Within PBE, CuNiZn2Al8 (P422) (remark: doubtful: it includes the strain energy of another functional's geometry) is found to have a formation enthalpy of -0.1 eV/atom. Within PBE, the (111) surface of TeS3 (Im-3m) (6.4 Å film) is found to have a surface energy per unit area of 0.1 J m⁻². Within MACE-MPA-0 (machine-learned potential), ordered GaAl0.5In0.5O3 (R3) is found to have a bulk modulus K of 186 GPa. Within SevenNet-l3i5 (machine-learned potential), a V_Hf× center (site 1 of 3) in ordered Hf0.75Zr0.25O2 (P1) (24-atom supercell, referenced to the pure elements) is found to have a formation energy E_f of 16.0 eV. ordered Cd0.25Hg0.25Zn0.5S (P3m1) was studied in Stillinger-Weber (force field), where its V/N equals 22 Å^3/atom. Within r2SCAN, a (100) thin film of ordered Zr0.5Ti0.5O2 (approximately 10 Å thick, with Se on the outermost O sites) is found to have an electron affinity of 4.8 eV. A Li_i× center in CuAu-ordered In0.5Ga0.5Sb (32-atom supercell, referenced to the pure elements) was studied in PET-OMAD-S (machine-learned potential), where its formation energy E_f equals -0.7 eV. Cd4Zn4SbSe5Te2 (P1) (dopants close together) was studied in PBE, where its calculated maximum gap around the Fermi energy equals 0.633 eV and its calculated HOMO-LUMO gap equals 0.633 eV.